According to r2SCAN+U, tavorite-type vanadium fluorophosphate has an average electron effective mass of 2.60 m_0.

At the r²SCAN level, Ca$_2$Pt$_3$Si in P6$_3$/mmc, hexagonal shows a CIE L* of 78, a colour parameter a* of -1, a CIELAB b* of 9 and a CIE 1976 a,b chroma of 9.

At the r2SCAN+rVV10 level, K$_2$P$_2$Ti in Ibam, orthorhombic shows a Pugh's ratio B/G of 2.67, a v$_l$ of 4.47 km/s, a speed of sound (transverse waves) of 2.23 km/s, an average acoustic velocity of 2.50 km/s, a characteristic Debye temperature Θ of 243 K and a minimum phonon thermal conductivity of 0.53 W/mK.

According to r2SCAN with spin–orbit coupling, C$_{14}$H$_{19}$NO in Pc, monoclinic has a hole-band spin splitting of 2 meV and a SOC-induced conduction-band spin splitting of 0.00 meV.

According to r²SCAN, In$_4$Mg$_5$Pd$_4$ in I4/m, tetragonal has a Pd 4d projected DOS at the Fermi level (states/eV per Pd atom) of 0.13, an In 5s projected DOS at the Fermi level (states/eV per In atom) of 0.12 and an In 5p projected DOS at the Fermi level (states/eV per In atom) of 0.37.

According to r²SCAN, AuNi$_8$Zr$_3$ in P3m1, trigonal has a Zr 4d projected DOS at the Fermi level (states/eV per Zr atom) of 0.70, a Ni 3d projected DOS at the Fermi level (states/eV per Ni atom) of 0.64 and an Au 5d projected DOS at the Fermi level (states/eV per Au atom) of 0.055.

At the r²SCAN level, Nb$_4$NiRh$_4$ in I4/mmm, tetragonal shows a real relative permittivity (n² − k²) at 633 nm of 8.7 and an absorptive part ε$_2$ of the complex permittivity for 633 nm light of 36.

At the r2SCAN+rVV10 level, Bi$_3$BrSe$_4$ in C2/m, monoclinic shows a V$_{zz}$(Br) of -8.45 ×10²¹ V/m², a Br quadrupolar asymmetry parameter η$_Q$ of 0.48, a modulus of the bromine nuclear quadrupole coupling e²Qq/h of 63.1 MHz and a highest Br NQR frequency of 32.8 MHz.

At the r²SCAN level, PPd$_8$Te$_2$ in C2/m, monoclinic shows a distance between the nearest palladium and phosphorus atoms of 2.31 Å and a distance between the nearest palladium and tellurium atoms of 2.69 Å.

At the r²SCAN level, tetragonal tantalum in P4$_2$/mnm, tetragonal shows a shortest Ta–Ta distance of 2.64 Å.

According to r²SCAN, Ca$_3$GaSn$_3$ in C2/m, monoclinic has a modulus of rigidity of 19.6 GPa, an E of 51.1 GPa, a Poisson's coefficient ν of 0.30, a mass density of 4.64 g/cc, a bulk modulus of elasticity of 43.4 GPa and an A$_U$ of 1.9.

At the r²SCAN level, Ac$_6$O$_{12}$Tc in R$\bar{3}$, rhombohedral shows a distance between the nearest technetium and oxygen atoms of 1.95 Å and a distance between the nearest actinium and oxygen atoms of 2.42 Å.